{"compound": "ScSb₃S₆", "space_group": "R-3, no. 148", "method": "DD-r2SCANH with spin-orbit coupling", "energy by which the lowest direct gap exceeds the band gap with the DD-r2SCANH functional [eV]": 0.07}